Computed values

As4 Ca4 Sn1 (P21) by r2SCAN => atomic volume 26.6 Å^3/atom